Computed values

amorphous In-Zn-O with In:Zn = 1:3, Zn atom (bonded to 3 O; to 4 O without the defect; 1.72 Å from the defect) at an O vacancy (charge 0; the missing O was bonded to 1 In and 3 Zn; nearest metals Zn at 1.7 Å, In at 1.9 Å, Zn at 2.1 Å, Zn at 2.4 Å and Zn at 3.2 Å) / LAK on r2SCAN geometries (remark: such values missed their lab check; a learned potential made the glass; it may ionize in a larger cell) / QCC C_Q for Zn-67: 22.3 MHz
a-In–Ga–Zn–O with cation ratio In:Ga:Zn = 2:1:2, Zn atom (bonded to 3 O and 1 H; to 4 O without the defect; 1.72 Å from the defect) at an O vacancy holding one H (charge +1; as H on metal; the missing O was bonded to 2 In and 2 Zn; nearest metals Zn at 1.8 Å, Zn at 1.9 Å, In at 2.2 Å, In at 2.6 Å and Ga at 3.4 Å) / LAK on r2SCAN geometries (remark: such values missed their lab check; a learned potential made the glass) / QCC C_Q for Zn-67: -22.1 MHz
amorphous In-Zn-O with In:Zn = 1:5, Zn atom (bonded to 4 O at 1.98 to 2.13 Å), pristine, quenched model 1 / HSE06 on r2SCAN geometries (remark: such values missed their lab check; a learned potential made the glass) / QCC C_Q for Zn-67: 21.5 MHz
amorphous form of InGaZnO4, Zn atom (bonded to 4 O; 2.70 Å from the defect) at interstitial H (charge -1; as H on metal; nearest metals Zn at 1.6 Å, Ga at 1.9 Å, Zn at 2.7 Å, Zn at 3.0 Å and Zn at 3.6 Å) / r²SCAN (remark: such values missed their lab check; a learned potential made the glass; usually not the lowest form at this charge) / QCC C_Q for Zn-67: -30.0 MHz / electric field gradient asymmetry parameter: 0.83
amorphous In-Zn-O with In:Zn = 1:2, Zn atom (neighbours O at 1.88, 1.90 and 1.90 Å; nearest metal Zn at 2.83 Å; 2.55 Å from the defect) at an O vacancy (charge +2; the missing O was bonded to 3 In and 1 Zn; nearest metals In at 2.3 Å, Zn at 2.5 Å, In at 2.7 Å, In at 3.2 Å and In at 3.3 Å) / LAK on r2SCAN geometries (remark: such values missed their lab check; a learned potential made the glass) / QCC C_Q for Zn-67: 56.4 MHz / electric field gradient asymmetry parameter: 0.16
a-In–Ga–Zn–O with cation ratio In:Ga:Zn = 1:1:4, Zn atom (bonded to 4 O at 1.86 to 2.08 Å), pristine, quenched model 1 / r²SCAN (remark: such values missed their lab check; a learned potential made the glass) / QCC C_Q for Zn-67: -24.7 MHz / electric field gradient asymmetry parameter: 0.85
amorphous In-Zn-O with In:Zn = 1:1, Zn atom (bonded to 4 O; 2.23 Å from the defect) at an O vacancy (charge +2; the missing O was bonded to 1 In and 3 Zn; nearest metals Zn at 1.9 Å, In at 2.1 Å, Zn at 2.2 Å, Zn at 3.1 Å and Zn at 3.2 Å) / HSE06 on r2SCAN geometries (remark: such values missed their lab check; a learned potential made the glass) / QCC C_Q for Zn-67: 31.9 MHz
a-In–Ga–Zn–O with cation ratio In:Ga:Zn = 1:3:6, Zn atom (neighbours O at 1.96, 2.00 and 2.12 Å; H at 1.57 Å; nearest metal Zn at 2.73 Å; 1.57 Å from the defect) at an O vacancy holding two H (charge 0; as two H on metals; the missing O was bonded to 1 Ga and 3 Zn; nearest metals Zn at 2.0 Å, Zn at 2.1 Å, Ga at 2.6 Å, Zn at 2.8 Å and Zn at 3.3 Å) / HSE06 on r2SCAN geometries (remark: such values missed their lab check; a learned potential made the glass) / QCC C_Q for Zn-67: -33.6 MHz / electric field gradient asymmetry parameter: 0.58
amorphous Ga-Zn-O with Ga:Zn = 1:2, Zn atom (bonded to 4 O; 3.85 Å from the defect) at an O vacancy holding one H (charge +1; as H on metal; the missing O was bonded to 2 Ga and 1 Zn; nearest metals Ga at 1.7 Å, Zn at 2.9 Å, Ga at 3.0 Å, Zn at 3.4 Å and Zn at 3.4 Å) / LAK on r2SCAN geometries (remark: such values missed their lab check; a learned potential made the glass; the sign means little, as η is near 1) / QCC C_Q for Zn-67: -20.0 MHz
a-In–Ga–Zn–O with cation ratio In:Ga:Zn = 10:1:1, Zn atom (bonded to 4 O; 2.52 Å from the defect) at interstitial H (charge -1; as a hydroxyl; nearest metals Zn at 2.5 Å, In at 2.6 Å, In at 2.7 Å, In at 3.4 Å and In at 3.6 Å) / LAK on r2SCAN geometries (remark: such values missed their lab check; a learned potential made the glass; it may ionize in a larger cell; metals trap two of the electrons, and in HSE06 such forms are almost never as stable as charge +1; includes a lasting rearrangement of the glass; the sign means little, as η is near 1) / QCC C_Q for Zn-67: -18.5 MHz
a-In–Ga–Zn–O with cation ratio In:Ga:Zn = 5:1:6, Zn atom (bonded to 4 O; 2.42 Å from the defect) at interstitial H (charge -1; as H on metal; nearest metals In at 1.9 Å, Zn at 1.9 Å, Zn at 2.4 Å, In at 2.5 Å and Ga at 3.2 Å) / LAK on r2SCAN geometries (remark: such values missed their lab check; a learned potential made the glass; usually not the lowest form at this charge) / QCC C_Q for Zn-67: 11.5 MHz
amorphous Ga-Zn-O with Ga:Zn = 5:1, Zn atom (neighbours O at 1.90, 1.91 and 1.99 Å; nearest metal Zn at 2.94 Å; 2.82 Å from the defect) at interstitial H (charge +1; as a hydroxyl; nearest metals Zn at 2.4 Å, Ga at 2.6 Å, Ga at 2.6 Å, Zn at 2.8 Å and Zn at 2.8 Å) / r²SCAN (remark: such values missed their lab check; a learned potential made the glass) / QCC C_Q for Zn-67: 45.7 MHz / electric field gradient asymmetry parameter: 0.08
a-In–Ga–Zn–O with cation ratio In:Ga:Zn = 4:2:3, Zn atom (bonded to 4 O; 3.47 Å from the defect) at an O vacancy holding one H (charge -1; as H on metal; the missing O was bonded to 2 In and 1 Ga; nearest metals In at 1.9 Å, In at 2.1 Å, Ga at 2.9 Å, In at 3.1 Å and Ga at 3.2 Å) / LAK on r2SCAN geometries (remark: such values missed their lab check; a learned potential made the glass; it may ionize in a larger cell; metals trap two of the electrons, and in HSE06 such forms are almost never as stable as charge +1; includes a lasting rearrangement of the glass) / QCC C_Q for Zn-67: -17.0 MHz
a-In–Ga–Zn–O with cation ratio In:Ga:Zn = 2:1:3, Zn atom (bonded to 4 O; 3.08 Å from the defect) at an O vacancy (charge +2; the missing O was bonded to 1 In, 1 Ga and 2 Zn; nearest metals Zn at 1.8 Å, In at 2.1 Å, Zn at 2.5 Å, Ga at 2.7 Å and Zn at 3.1 Å) / HSE06 on r2SCAN geometries (remark: such values missed their lab check; a learned potential made the glass; includes a lasting rearrangement of the glass) / QCC C_Q for Zn-67: 21.0 MHz
a-In–Ga–Zn–O with cation ratio In:Ga:Zn = 2:2:1, Zn atom (bonded to 4 O at 1.88 to 2.06 Å), pristine, quenched model 7 / LAK on r2SCAN geometries (remark: such values missed their lab check; a learned potential made the glass) / QCC C_Q for Zn-67: 23.9 MHz
a-In–Ga–Zn–O with cation ratio In:Ga:Zn = 5:1:3, Zn atom (bonded to 4 O at 1.91 to 2.20 Å), pristine, quenched model 1 / r²SCAN (remark: such values missed their lab check; a learned potential made the glass) / QCC C_Q for Zn-67: 32.7 MHz / electric field gradient asymmetry parameter: 0.68
amorphous In-Ga-Zn oxide (In:Ga:Zn = 1:2:1), Zn atom (bonded to 4 O at 1.91 to 2.14 Å), defect-free, quenched sample 4 / LAK on r2SCAN geometries (remark: such values missed their lab check; a learned potential made the glass; the sign means little, as η is near 1) / QCC C_Q for Zn-67: -23.3 MHz
amorphous Ga-Zn-O with Ga:Zn = 1:5, Zn atom (bonded to 3 O at 1.82 to 1.93 Å), pristine, quenched model 2 / r2SCAN with semicore states (remark: such values missed their lab check; a learned potential made the glass) / QCC C_Q for Zn-67: 55.6 MHz
amorphous In-Ga-Zn oxide (In:Ga:Zn = 1:3:2), Zn atom (bonded to 4 O at 1.85 to 2.20 Å), defect-free, quenched sample 7 / r2SCAN with semicore states (remark: such values missed their lab check; a learned potential made the glass) / QCC C_Q for Zn-67: 29.7 MHz
a-In–Ga–Zn–O with cation ratio In:Ga:Zn = 1:1:2, Zn atom (bonded to 4 O; 4.00 Å from the defect) at interstitial H (charge +1; as a hydroxyl; nearest metals Zn at 2.2 Å, Zn at 2.5 Å, Zn at 2.5 Å, In at 2.7 Å and Zn at 3.1 Å) / HSE06 on r2SCAN geometries (remark: such values missed their lab check; a learned potential made the glass) / QCC C_Q for Zn-67: 20.5 MHz
a-In–Ga–Zn–O with cation ratio In:Ga:Zn = 2:1:1, Zn atom (bonded to 4 O; 3.92 Å from the defect) at an O vacancy holding one H (charge -1; as H on metal; the missing O was bonded to 3 In and 1 Zn; nearest metals Zn at 1.8 Å, In at 2.2 Å, In at 2.7 Å, In at 2.8 Å and In at 3.4 Å) / r²SCAN (remark: such values missed their lab check; a learned potential made the glass; it may ionize in a larger cell; metals trap two of the electrons, and in HSE06 such forms are almost never as stable as charge +1) / QCC C_Q for Zn-67: 13.4 MHz / electric field gradient asymmetry parameter: 0.43
amorphous In-Zn oxide (In:Zn = 5:1), Zn atom (bonded to 5 O at 1.93 to 2.41 Å), defect-free, quenched sample 1 / HSE06 on r2SCAN geometries (remark: such values missed their lab check; a learned potential made the glass) / QCC C_Q for Zn-67: 30.9 MHz